Computed values

| Crystal | Space group | Case | Functional | Remark | γ_surf [J m⁻²] |
|---|---|---|---|---|---|
| B6ScV2(10-10) | P6/mmm, hexagonal | thickness t = 4.5 Å | SevenNet-l3i5 (machine-learned potential) | - | 3.56 |
| AlNiYb(10-10) | P-62m, hexagonal | thickness t = 5.7 Å | SevenNet-0 (machine-learned potential) | - | 0.93 |
| MgTi5(11-20) | P-6m2, hexagonal | thickness t = 5.8 Å | DFT (PBEsol) | - | 1.77 |
| SrNi4Sn2 | I4/mcm | (101) surface, 8.2 Å film | SevenNet-l3i5 (machine-learned potential) | - | 0.99 |
| Ta4MoCr | P4/mmm | (110) surface, 6.7 Å film | PET-OMat-S (machine-learned potential) | - | 2.48 |
| CoGePt(11-20) | P3m1, trigonal | thickness t = 6.1 Å | SevenNet-l3i5 (machine-learned potential) | - | 1.19 |
| CTeY3(110) | Cmcm, orthorhombic | thickness t = 14.6 Å | r2SCAN+SOC | doubtful: it includes the strain energy of another functional's geometry | 1.16 |
| AsCu2GaSe4(100) | I-42m, tetragonal | thickness t = 14.2 Å | r2SCAN meta-GGA | - | 0.50 |
| ScTeY(100) | P4/nmm, tetragonal | thickness t = 6.3 Å | HSE06 hybrid DFT | doubtful: it includes the strain energy of another functional's geometry | 0.88 |
| Pd4Sc5Zn(110) | P4/mmm, tetragonal | thickness t = 9.2 Å | BEEF-vdW | doubtful: it includes the strain energy of another functional's geometry | 1.22 |
| Sn5SrTe6(010) | C2/m, monoclinic | thickness t = 20.2 Å | r2SCAN+rVV10 | doubtful: it includes the strain energy of another functional's geometry | 0.45 |
| BiMgO3(11-20) | R-3, rhombohedral | thickness t = 5.6 Å | DFT-LDA | doubtful: it includes the strain energy of another functional's geometry | 0.77 |
| Hf2CrIn | P4/mmm | (110) surface, 4.6 Å film | PET-OMat-S (machine-learned potential) | - | 1.57 |
| AgCrSe3Sn(010) | Cmcm, orthorhombic | thickness t = 14.4 Å | DFT (PBEsol) | - | 0.28 |
| Al3RhSc3Sn2(10-10) | P-62m, hexagonal | thickness t = 6.0 Å | HSE06 hybrid DFT | doubtful: it includes the strain energy of another functional's geometry | 1.19 |
| Y3IrAg2 | P-3m1 | (10-10) surface, 8.6 Å film | r2SCAN meta-GGA | - | 1.15 |
| Ag2Mg6Rh(10-10) | P-3m1, trigonal | thickness t = 8.0 Å | PET-MAD-S 1.6 (machine-learned potential) | - | 1.02 |
| BiIn3S6 | P21/m | (010) surface, 3.9 Å film | r2SCAN meta-GGA | - | 0.30 |
| CaCu4Mg2(100) | I4/mmm, tetragonal | thickness t = 9.9 Å | r2SCAN+rVV10 | doubtful: it includes the strain energy of another functional's geometry | 1.41 |
| Pd4Te(110) | P-421c, tetragonal | thickness t = 11.4 Å | DFT (PBEsol) | - | 1.02 |
| CdSn4Te5 | I4 | (110) surface, 13.9 Å film | r2SCAN meta-GGA | - | 0.23 |
| TiTaIr2 | P4/mmm | (110) surface, 8.2 Å film | r2SCAN+SOC | doubtful: it includes the strain energy of another functional's geometry | 2.69 |
| TlCuHfS3 | Cmcm | (110) surface, 3.5 Å film | r2SCAN meta-GGA | - | 0.86 |
| CCrTi(11-20) | R3m, rhombohedral | thickness t = 5.9 Å | HSE06 hybrid DFT | doubtful: it includes the strain energy of another functional's geometry | 2.92 |